Simulation summary

We ran optB88-vdW//rev-vdW-DF2 on Al(CH<sub>3</sub>)<sub>3</sub>Cl* + MoOCl<sub>2</sub>* → Al(CH<sub>3</sub>)<sub>2</sub>Cl* + MoO(CH<sub>3</sub>)Cl<sub>2</sub>* on Mo(110) (remark: the same calculation in rev-vdW-DF2 missed its lab check; a pose with a barely broken bond is lower; close to its periodic image, so may depend on the cell's size; a lower path, on which other bonds change too, may exist; only an estimate, as no saddle converged) and found that its transition-state energy relative to the separately adsorbed reactants is 0.43 eV.
When the reaction Ta(NH)F4* + H* → Ta(NH)F3* + HF* on N-terminated ε-TaN(10-11) is calculated with RPBE//rev-vdW-DF2 (remark: only an estimate, as no saddle converged; a reactant or product has no intact minimum), the transition-state energy relative to the separately adsorbed reactants is 2.62 eV.
We ran rev-vdW-DF2 on the reaction Ru(Me-amd)* + O* → Ru* + CH3NC(CH3)(O)NCH3* on Ru(10-15) (Me-amd: N,N'-dimethylacetamidinate) (remark: this method missed its lab check; the saddle has no imaginary mode on a rigid slab; the saddle is only one stage's, and another may be higher; the barrier may be too low, as DFT didn't follow the whole path; DFT didn't follow the whole path) and found that its transition-state energy relative to the separately adsorbed reactants is 2.52 eV.
We ran optB88-vdW//rev-vdW-DF2 on the reaction NH<sub>3</sub>* + I* → NH<sub>2</sub>* + HI* on Ni-terminated δ-Ni<sub>2</sub>Si(100) (axes b < a < c) (remark: the same calculation in rev-vdW-DF2 missed its lab check) and found that its transition-state energy relative to the separately adsorbed reactants is 1.95 eV.
When the reaction CH2C(C)NCHC* + O* → CHC(C)NCHC* + OH* on Ni(111) is calculated with rev-vdW-DF2 (remark: this method missed its lab check), the transition-state energy relative to the separately adsorbed reactants is 1.32 eV.
When the reaction Ir(Cp)* + O* → Ir* + cyclo[CH(O)CHCHCHCH]* on Ir(211) is calculated with RPBE//rev-vdW-DF2 (remark: the saddle is only one stage's, and another may be higher; a much lower path may exist; DFT didn't follow the whole path), the transition-state energy relative to the separately adsorbed reactants is 2.47 eV.
When the Langmuir–Hinshelwood step H<sub>2</sub>O* + O* → 2 OH* on the Al termination of Al<sub>3</sub>Ta(110) is calculated with rev-vdW-DF2 (remark: this method missed its lab check), the transition-state energy relative to the separately adsorbed reactants is 0.19 eV.
We ran r2SCAN+rVV10//rev-vdW-DF2 on Ti(C5H5)Cl3(ad) + Al(CH<sub>3</sub>)<sub>2</sub>(ad) → Ti(C5H5)Cl2(ad) + Al(CH<sub>3</sub>)<sub>2</sub>Cl(ad) on γ-TiAl(110) (Al-terminated) (remark: the same calculation in rev-vdW-DF2 missed its lab check; the energy of spin polarization is rev-vdW-DF2's; only an estimate, as no saddle converged; the slab's lower magnetic state isn't used; the top lies below the separated reactants or products) and found that its transition-state energy relative to the separately adsorbed reactants is -0.07 eV.
We ran r2SCAN+rVV10//rev-vdW-DF2 on the elementary step CCCHO* + O* → CCCO* + OH* on Rh(211) (remark: the same calculation in rev-vdW-DF2 missed its lab check; the slab's lower magnetic state isn't used) and found that its transition-state energy relative to the separately adsorbed reactants is 1.21 eV.
When the reaction H2* + F* → HF* + H* on Mo/N-terminated β-Mo2N(001) is calculated with optB88-vdW//rev-vdW-DF2 (remark: the same calculation in rev-vdW-DF2 missed its lab check), the transition-state energy relative to the separately adsorbed reactants is 1.29 eV.
When the surface step AlI<sub>3</sub>* + ScI<sub>3</sub>* → AlI<sub>4</sub>* + ScI<sub>2</sub>* on the Al/Sc-terminated (111) face of Al<sub>3</sub>Sc is calculated with optB88-vdW//rev-vdW-DF2 (remark: the same calculation in rev-vdW-DF2 missed its lab check; the barrier may be too low, as DFT didn't follow the whole path; only an estimate, as no saddle converged; the top lies below the separated reactants or products), the transition-state energy relative to the separately adsorbed reactants is 1.04 eV.
We ran optB88-vdW//rev-vdW-DF2 on the reaction SiN(CH3)2* + H* → HN(CH3)2* + Si* on Si-terminated MnP-type RhSi(011) (axes b < a < c) (remark: the same calculation in rev-vdW-DF2 missed its lab check; only an estimate, as no saddle converged) and found that its transition-state energy relative to the separately adsorbed reactants is 0.88 eV.
We ran RPBE//rev-vdW-DF2 on *Al(CH3)3I + *TiI3 → *Al(CH3)2I + *Ti(CH3)I3 on Al-terminated Al3Ti(110) (remark: only an estimate, as no saddle converged) and found that its transition-state energy relative to the separately adsorbed reactants is 0.76 eV.
When the reaction Rh(acac)2* + H* → Rh(acac)* + Hacac* on Al/Rh-terminated RhAl(110) (Hacac: acetylacetone (enol), acac: acetylacetonate) is calculated with r2SCAN+rVV10//rev-vdW-DF2 (remark: the same calculation in rev-vdW-DF2 missed its lab check; the barrier may be far too high, as the path may not begin at the reactant's lowest pose; only an estimate, as no saddle converged), the transition-state energy relative to the separately adsorbed reactants is 1.84 eV.
We ran r2SCAN+rVV10//rev-vdW-DF2 on the reaction CH3C(CH)CH2* + O* → CH3C(CH)CH* + OH* on W(110) (remark: the same calculation in rev-vdW-DF2 missed its lab check) and found that its transition-state energy relative to the separately adsorbed reactants is 1.38 eV.
When the surface step NiCl<sub>2</sub>* + SiH<sub>3</sub>* → NiCl* + SiH<sub>3</sub>Cl* on the silicon-terminated (111) face of NiSi<sub>2</sub> is calculated with rev-vdW-DF2 (remark: this method missed its lab check; the saddle is only one stage's, and another may be higher; DFT didn't follow the whole path), the transition-state energy relative to the separately adsorbed reactants is 0.80 eV.
We ran optB88-vdW//rev-vdW-DF2 on the reaction SiN(CH3)2* + H* → HN(CH3)2* + Si* on Si-terminated Mo5Si3(110) (remark: the same calculation in rev-vdW-DF2 missed its lab check; the saddle is only one stage's, and another may be higher; DFT didn't follow the whole path) and found that its transition-state energy relative to the separately adsorbed reactants is 2.12 eV.
We ran RPBE//rev-vdW-DF2 on the step in which adsorbed IrF<sub>2</sub> and adsorbed H react to give adsorbed IrF and adsorbed HF on Al/Ir-terminated IrAl(110) (remark: the surface itself rearranges; a lower path, on which other bonds change too, may exist; only an estimate, as no saddle converged; further bonds break past the saddle) and found that its transition-state energy relative to the separately adsorbed reactants is 1.53 eV.
When the reaction TiCpCl3* + H* → TiCl3* + CpH* on Si-terminated C54-TiSi2(111) is calculated with r2SCAN+rVV10//rev-vdW-DF2 (remark: the same calculation in rev-vdW-DF2 missed its lab check; the path may rise further; only an estimate, as no saddle converged), the transition-state energy relative to the separately adsorbed reactants is 2.19 eV.
When the surface reaction HCl* + O* → OH* + Cl* on the Co/Si-terminated CoSi<sub>2</sub>(110) surface is calculated with r2SCAN+rVV10//rev-vdW-DF2 (remark: the same calculation in rev-vdW-DF2 missed its lab check; a lower minimum lies just before the saddle; the top lies below the separated reactants or products), the transition-state energy relative to the separately adsorbed reactants is -0.21 eV.
When the reaction of adsorbed H<sub>2</sub>O with adsorbed Cl to form adsorbed HCl and adsorbed OH on the Si-terminated (10-12) facet of NbSi<sub>2</sub> is calculated with r2SCAN+rVV10//rev-vdW-DF2 (remark: the same calculation in rev-vdW-DF2 missed its lab check), the transition-state energy relative to the separately adsorbed reactants is 0.65 eV.
When the surface reaction NH* + O* → OH* + N* on the Ni/Si-terminated NiSi(111) surface is calculated with optB88-vdW//rev-vdW-DF2 (remark: the same calculation in rev-vdW-DF2 missed its lab check; a much lower path may exist), the transition-state energy relative to the separately adsorbed reactants is 1.28 eV.
We ran rev-vdW-DF2 on the CH(a) + O(a) → OH(a) + C(a) step at the platinum (111) surface (remark: this method missed its lab check) and found that its transition-state energy relative to the separately adsorbed reactants is 1.98 eV.
We ran RPBE//rev-vdW-DF2 on the surface step MoBr* + H* → Mo* + HBr* over Si-terminated MoSi<sub>2</sub>(112) (tetragonal phase) and found that its transition-state energy relative to the separately adsorbed reactants is 2.68 eV.